First-principles data

A (01$\bar{1}$8)-oriented surface of rhombohedral Ti$_3$WC$_4$ (R$\bar{3}$m, No. 166) was studied in DFT (r2SCAN) (remark: on (01−18), with the saddle 0.20 eV below the gas), where its H$_2$O dissociation barrier starting from the gas-phase molecule at the r2SCAN level equals 0.00 eV.
Within r²SCAN+U, Ba(VO)2(AsO4)2 (P21/c) is found to have a shear elastic modulus of 29 GPa and a modulus of elasticity of 75 GPa.